- monoclinic As$_{2}$Se$_{3}$ (P2$_{1}$/c, #14), P interstitial: r²SCAN+rVV10 with HSE06 band edges (remark: a lower state may be missing; a further charge may be stable) highest stable charge state 3 e
- InSb-I, As interstitial: DD-RSH-CAM (remark: a lower state may be missing; this method missed its lab check) highest stable charge state 1 e, minimum stable charge state 0.00 e
- zinc-blende AlP (F-43m, #216), Zr atom occupying an Al lattice site: r²SCAN with HSE06 band edges (remark: a further charge may be stable; this method missed its lab check) highest stable charge state 1 e, minimum stable charge state 0.00 e
- orthorhombic N2 O1 Si2 (Cmc2$_{1}$, #36), K atom occupying a Si lattice site: DD-RSH-CAM (remark: the carriers may be the host's own; a charge may not be stable) highest stable charge state 3 e
- In3AlAs4 (P-43m), interstitial Zn, an ordered alloy: r²SCAN+rVV10 with HSE06 band edges (remark: a further charge may be stable; a lower state may be missing) highest stable charge state 2 e, minimum stable charge state 0.00 e
- tetragonal BaTiO3 (P4mm), La on Ba's site: r²SCAN with HSE06 band edges (remark: the perfect host is probably unstable at 0 K; a further charge may be stable; this method missed its lab check) highest stable charge state 1 e, minimum stable charge state 0.00 e
- zinc-blende AlAs (F-43m, #216), Li atom occupying an Al lattice site: r²SCAN with HSE06 band edges (remark: a further charge may be stable) highest stable charge state 0.00 e, minimum stable charge state -2 e
- InAl7N8 (Cm), interstitial B, an ordered alloy: HSE06 (remark: a lower state may be missing; this method missed its lab check) highest stable charge state 3 e, minimum stable charge state -1 e